At the DFT (r2SCAN) level, an O atom (bonded to 2 In and 3 Zn; 3.60 Å from the defect) at interstitial H (charge -1; as a hydroxyl; nearest metals Zn at 2.0 Å, In at 2.4 Å, In at 2.7 Å, In at 2.7 Å and In at 3.0 Å) in amorphous indium zinc oxide with an atomic In:Zn ratio of 1:1 (remark: such values missed their lab check; a learned potential made the glass; metals trap two of the electrons, and in HSE06 such forms are almost never as stable as charge +1) shows a C_Q (e²qQ/h) of ¹⁷O of 3.11 MHz and a η (EFG) of 0.37.

According to PBEsol ΔSCF on HSE06 geometries, a Si atom (bonded to 1 O at 1.73 Å and 2 Si at 2.40 Å; 0.0 Å from the defect's centre; 0.2 Å into the Si from the Si/SiO2 interface at the channel's upper face) at a Si dangling bond (backed by two Si and one O) (charge -1; 0.2 Å into the Si from the Si/SiO2 interface at the channel's upper face) in a stack of La-doped HfO2/SiO2 on Si(001) (remark: atoms' shifts narrowly missed their lab check; one small model of the interface; the frozen core made Si's shifts 12% too large in test molecules) has a Si 2p binding energy minus its mean over interior atoms of the silicon without the defect of -0.43 eV, a Si 2p ΔBE (initial-state part, ref. mean BE inside the Si without the defect) of -0.68 eV and a final-state contribution to the Si 2p core-level shift relative to the mean line inside defect-free Si of 0.25 eV.

According to rev-vdW-DF2, the reaction RhO(MeCp)* → Rh(MeCp)* + O* on Rh(111) (remark: this method puts whole depositions too far uphill) has a ΔE_rxn (species adsorbed separately) of -0.26 eV.

According to DFT (r2SCAN), the Nb_Zr defect in baddeleyite (zirconia) (ground-state configuration in each charge state) (remark: not checked against measurements) has an ε(0/+1) − E_v of 3.22 eV, a d(E_T − E_V)/dp, +1/0 level of 19 meV/GPa and a ∂(E_CBM − ε(+1/0))/∂P of -18 meV/GPa.

At the scalar-relativistic ωB97M-V level, the Br–Bi pair (neutral atoms, isolated) (lowest electronic state found, relative to the separated-atom limit) (remark: not checked against measurements; lacks spin-orbit coupling, which matters here) shows an interaction energy ΔE_int at 1.8 Å of 8.146 eV, an interaction energy ΔE_int at 2 Å of 1.581 eV, an interaction energy ΔE_int at 2.2 Å of -1.336 eV and an interaction energy ΔE_int at 2.4 Å of -2.435 eV.

According to B2GP-PLYP-D3(BJ)//ωB97X-D3(BJ), the gas-phase dissociative ionization e⁻ + Ta(NtBu)Br2 → TaBr2 + NtBu⁺ (rearranged) + 2 e⁻ (remark: not checked against measurements; a ground state's spin is unsure) has a thermochemical reaction threshold ΔE(0 K) of 12.57 eV.

According to RPBE//rev-vdW-DF2, the elementary step *NH → *H + *N on the Ni/Si-terminated (111) surface of NiSi has an activation energy from the adsorbed reactant of 1.48 eV.

At the RPBE//r2SCAN+rVV10 level, the reaction Ga* + Hacac(g) → Ga(acac)* + H* (on O) at a top Ga atom (originally bonded to 3 O) on unmodified β-Ga2O3(010) surface (1.37 nm² supercell) (remark: not checked against measurements; the surface is metastable, as it has a lower form) shows a reaction energy for uptake of the ligand of -1.70 eV.

At the r2SCAN-D4//ωB97X-D3(BJ) level, gaseous RhMeF (name: fluoro(methyl)rhodium) shows a quartet–doublet electronic energy gap (E_Q − E_D) of 0.25 eV.

According to HSE06-D3(BJ)//r2SCAN+rVV10, the reaction HfCl4 → HfCl3* + Cl* (dissociative adsorption) on bare wurtzite ZnO(10-10) (1.34 nm² cell) (remark: not checked against measurements) has an adsorption energy before reaction (negative if bound) of -4.24 eV and a reaction energy ΔE, separated reactants → product of -3.96 eV.

At the r2SCAN molecular dynamics level, the recoil ejection of F from the surface of Si(100)-(2×1) with F-saturated dimers (1 F on each dimer Si) (kick 25° from the outward normal at a random open azimuth to the F atom, which has 1 F-Si bond to the surface and is outermost, 1.18 nm² cell at 0 K) (remark: this method missed its lab check on differences between elements' cohesive energies) shows a min. recoil energy required for ejection of 7.33 eV and a recoil threshold in units of the frozen-atom removal energy of 1.28.

According to ωB97M-V//ωB97X-D3(BJ), the electron-induced fragmentation of a free B(CO) molecule into a singly charged boron cation, neutral CO and 2 outgoing electrons (remark: not checked against measurements) has a thermochemical reaction threshold ΔE(0 K) of 9.19 eV.